DFT results

We ran LDA on Zn substituting for Tl in MgTlH3 (Pm-3m) (1 in 8) and found that its calculated highest occupied to lowest unoccupied eigenvalue gap is 0.000 eV.